First-principles data

- Ag5AuIn2 in #55, neutral In on the Ag site (site 2 of 3), 32-atom supercell, referenced to the pure elements: mBEEF (remark: doubtful: it includes the strain energy of another functional's geometry) formation enthalpy 0.3 eV